When gaseous TeMePh is calculated with PBE0-D3(BJ), the shortest Te-C bond length (center to ligand) is 2.103 Å, the upper end of the range of central Te to ligand C distances is 2.130 Å, the IAO atomic charge at the Te center is 0.34 e and the Bader partial charge on the Te centre is 0.50 e.